DFT results

- CsLu(AsO4)F [Pna21, No. 33]: HSEsol formation energy -2.63 eV per atom
- Fe3BO6 [Pnma]: r²SCAN+U bulk modulus 197 GPa
- K5Ag6TbCu2F32 [P2, No. 3]: HSE06 (remark: 4f moments left out) magnetic moment 0.00 μB per atom
- Co-Rh compound Co2Rh [Fd-3m, No. 227]: r2SCAN volume 12.0 Å³ per atom